DFT results

HSE06 run on orthorhombic tridymite (SiO2) [C222_1, orthorhombic], at p = 4.5 GPa finished: longest O bond length in the first coordination shell = 1.611 Å, ΔV/V = -15.59 %
r²SCAN run on ordered K0.5Rb0.5AgO2 [Amm2, orthorhombic], at p = 5 GPa finished: longest O bond length in the first coordination shell = 1.999 Å, ΔV/V = -17.87 %